Simulation summary

PW6B95-D3(BJ)//ωB97X-D3(BJ) gives the reactant complex of the gas-phase abstraction Ni(dmap)2 + CH3 → Ni(CH3N(CH2)CH2CH(CH3)O)(dmap) + CH4 (doublet; dmap: 1-dimethylamino-2-propoxide) (remark: not checked against measurements) a relative enthalpy at 298 K (vs. separated reactants) of -12.4 kJ/mol.
DFT-HSE06 gives interstitial O near the interface of amorphous HfO2 on amorphous Al2O3 (0.9 Å into the amorphous Al2O3 from interface 2, bonded to 2 O at charge +2, bonded to 2 Al + 2 Hf at charge -2) (remark: one site in one model; the defect moves or rebonds away from this site; not converged with the cell's size; its depth differs with its charge; this method missed its lab check) a spacing of the (q/q−1) and (q+1/q) charge transition levels, U_eff = ε(q/q−1) − ε(q+1/q), at q = +1 of -0.69 eV.